Calculated properties

C in place of Si close to the boundary between the SiO₂ film and the 4H-SiC(112̄0) substrate, distance 2.3 Å from interface 1 into 4H-SiC by HSE06 (remark: one site in one model; shallow levels aren't counted) => stable charge across the gap of 4H-SiC 0.00 e
reaction Co(tmeda)Cl2* → CoCl2* + tmeda* on Co/Si-terminated CoSi(100) precovered with 6.4 Cl per nm², 1.56 nm² cell, tmeda: tetramethylethylenediamine by harmonic transition-state theory on RPBE//rev-vdW-DF2 (remark: the barrier may be far too high, as the path may not begin at the reactant's lowest pose; any barrier to entering the layer is left out; only an estimate, as no saddle converged; may be too fast, as any rise to the separated fragments isn't counted) => log10 of the reaction probability per collision from the gas (300 °C, if the layer doesn't block it) -25.0
Si4O5N2 on Si(001), Si atom (bonded to 1 O at 1.59 Å and 3 Si at 2.35 to 2.36 Å; bonded to the added O; 0.9 Å into the Si from the interface) at a Si dangling bond (backed by three Si, a model of the Pb1 centre) with added O (charge -1; 0.2 Å into the Si from the interface) in a stack by PBEsol ΔSCF on HSE06 geometries (remark: atoms' shifts narrowly missed their lab check; one small model of the interface; the frozen core made Si's shifts 12% too large in test molecules) => core-level Si 2p binding-energy shift (relative to the same atom without the defect) 0.11 eV, initial-state part of the Si 2p shift (relative to the same atom without the defect) -0.03 eV, final-state (screening) part of the Si 2p shift (relative to the same atom without the defect) 0.14 eV
m-hafnium oxide, Ta replacing Hf next to N replacing O (Ta_Hf–N_O), charge 0, on the O site with 4 Hf at 2.14 to 2.25 Å, atom: Ta with 1 N at 1.97 Å and 6 O at 1.98 to 2.23 Å, part of the defect by r2SCAN => Bader charge of Ta (ground state) 2.85 e
substitutional carbon (C_O) with additional fluorine near the a-HfO₂/a-In₂O₃ heterointerface, in the amorphous In₂O₃, 2.3 Å away from interface 1 by r2SCAN (remark: one site in one model; one charge is only metastable; the glass itself may hold the carrier; includes a wider rearrangement of the stack; an unsure charge correction; its depth differs with its charge; the same calculation in HSE06 missed its lab check) => transition level above valence band of amorphous In2O3 (+5/+3) 1.76 eV
a-InGaZnO₄ containing one V_O (cooling rate = 270 K/ps), simulation cell of 168 atoms, sample ID 8 by r2SCAN + transition-state theory (remark: a learned potential made the glass; not checked against measurements; corrected for the glass's own relaxation) => activation energy of the defect's diffusivity (charge +2, 100 to 400 °C) 1.10 eV, log10 of the diffusivity's Arrhenius prefactor in cm²/s (charge +2, 100 to 400 °C) -1.7
amorphous In-Zn oxide (In:Zn = 1:5), O atom (bonded to 2 In and 2 Zn; to 2 In and 1 Zn without the defect; 3.45 Å from the defect) at interstitial H (charge -1; as a hydroxyl; nearest metals Zn at 2.5 Å, Zn at 2.5 Å, Zn at 2.5 Å, Zn at 2.6 Å and Zn at 3.1 Å) by r2SCAN (remark: not checked against measurements; a learned potential made the glass; it may ionize in a larger cell; metals trap two of the electrons, and in HSE06 such forms are almost never as stable as charge +1; without the cell's charged background, about 0.2 eV higher per unit of positive charge; with the core hole its sign may differ) => initial-state O 1s binding-energy shift (relative to its element's mean in the defect-free film) -0.33 eV, initial-state O 1s binding-energy shift (relative to the same atom without the defect) -0.05 eV
Al₄Sb₃As (P4̄3m), Au replacing Al (Au_Al), atomically ordered alloy by r2SCAN+rVV10 with HSE06 band edges => lowest stable charge -2 e
zincite (zinc oxide), Os replacing Zn (Os_Zn), charge +1, spin 3/2, about Cs symmetry, nucleus: O with 3 Zn at 1.95 to 2.07 Å and 1 Os at 1.96 Å, 1.96 Å from the atom with the most spin, mean of 2 alike by HSE06 (remark: the ground state is unsure; the sign means little, as η is near 1) => quadrupole coupling eQVzz/h of ¹⁷O -1.67 MHz, field-gradient asymmetry η 0.97
(101̄0) surface of AlN, capped with one OH per top-layer Al and one H per top-layer N, in which 6.5 OH per nm² have been replaced by Br, cell area 0.93 nm² by HSE06//r2SCAN+rVV10 (remark: the starting surface has a lower form) => shift of the vacuum level from the unmodified surface (against the potential deep in the slab) 1.43 eV
aqueous cleavage of the Ge-O bond of Ge(GeH3)3-OGeH3 (a cluster model of germanium's native oxide) by H2O2 (keeping its O-O bond), microsolvated by 3 additional H2O, c(etchant) = 1 mol/L, direct path without an adduct by ωB97M-V/SMD//B3LYP-D4 (remark: this method missed its lab check) => Gibbs energy of the reactant complex relative to the separated reactants (25 °C) 16.2 kJ/mol, Gibbs energy of the product complex relative to the separated reactants (25 °C) 23.7 kJ/mol
interstitial hydrogen in amorphous gallium tin oxide (Ga:Sn = 1:1) by HSE06 (remark: a learned potential made the glass; not checked against measurements; leaves out levels buried in the valence band; some of its traps are shallow in r2SCAN, and may ionise in a larger cell) => standard deviation over sites of the filled Kohn-Sham defect level (charge -1, as a hydroxyl beside two trapped electrons) 0.44 eV
product-side complex of the gas-phase silylation Nb(N(CH₃)₂)5 + Si₂H₆ = Nb(N(CH₃)₂)4(SiH₃) + SiH₃N(CH₃)₂, calculated as a singlet by ωB97X-D3(BJ) => Nb-N distance (bond that the reaction breaks) 4.38 Å, Nb-N Mayer bond order (bond that the reaction breaks) 0.00, Si-Si distance (bond that the reaction breaks) 3.82 Å, Si-Si Mayer bond order (bond that the reaction breaks) 0.00, Nb-Si distance (bond that the reaction forms) 2.61 Å, Nb-Si Mayer bond order (bond that the reaction forms) 0.96
bare rutile GeO2(110), ordered monolayer of the alcohol C10H5F17O (R-OH → RO* + H*, R = 1H,1H,2H,2H-perfluorodecyl, H* on a surface anion), 3.74 molecules per nm², 2 per cell by optB88-vdW on rev-vdW-DF2 geometries (remark: not checked against measurements; sensitive to the slab's thickness; protons moved, so the layer isn't quite the equation's product) => reaction energy per molecule (from the uncoated surface and the gas, negative if favourable) -2.64 eV
gaseous N2, name: nitrogen by binary-encounter-Bethe (BEB) theory on G0W0 levels//ωB97X-D3(BJ) (remark: not checked against measurements) => electron energy at the peak of the ionization cross section 98 eV
zinc-blende cadmium sulfide, Rh replacing Cd (Rh_Cd) by r2SCAN with HSE06 band edges => zero phonon line (electron capture at charge +1) 1.39 eV, relaxation energy (electron capture at charge +1) 0.35 eV, mean phonon energy (electron capture at charge +1) 33 meV, lower bound on the Huang Rhys factor (electron capture at charge +1) 10.6, classical barrier to nonradiative capture (electron capture at charge +1) 0.76 eV, emission width at 300 K (electron capture at charge +1) 0.34 eV